r2SCAN+rVV10 gives rhombohedral CsPuS₂ in R3̄m a site moments (Pu) of 4.75 μB and a site moments (S) of -0.06 μB.

r2SCAN predicts that tetragonal DyNbO₄ in I4₁/a has a distance to the next valence band of 0.00 eV.

r2SCAN gives SrNi2In3 in Cmcm a formation energy of -0.31 eV per atom.

r2SCAN+rVV10 predicts that trigonal Pu₃SeI₇ in P3m1 has an electrons per atom (filled shells, Pu 6d) of 2.0, an electrons per atom (filled shells, Pu 5f) of 5.3, a band centre from the valence band top (filled shells, Pu 5f) of -0.60 eV, an electrons per atom (filled shells, Se 4p) of 4.4, a band centre from the valence band top (filled shells, Se 4p) of -1.84 eV and an electrons per atom (filled shells, I 5p) of 5.1.

r2SCAN predicts that tetragonal Ca₂CuGa₇ in P4̄m2 has a volume of 18.9 Å³ per atom.

r2SCAN gives La5Pb3As in P63/mcm a shear modulus of 28.8 GPa, a Young's modulus of 72.8 GPa, a Poisson ratio of 0.26, a density of 7.68 g/cm³, a hydrostatic bulk modulus of 49.4 GPa and a universal anisotropy index of 0.44.

r2SCAN predicts that La2PdSn in Amm2 has a reflectance (450 nm) of 41 %, a reflectance (550 nm) of 46 %, a reflectance (633 nm) of 51 % and a reflectance (650 nm) of 51 %.

r2SCAN+rVV10 gives orthorhombic ScPTe in Pmmn a mean Bader charge (Sc) of 1.63 e, a mean Bader charge (P) of -0.70 e and a mean Bader charge (Te) of -0.93 e.